Calculated properties

Calculations on W(NtBu)2(NMe2)2 adsorbed on Si(100)-(2×1), with one Cl on each dimer atom (coverage 0.42 per nm², intact) with rev-vdW-DF2//r2SCAN+rVV10 (remark: not checked against measurements; the gap nearly closes, so it's sensitive to the cell and method) yield an adsorption energy (negative if bound) of -0.53 eV.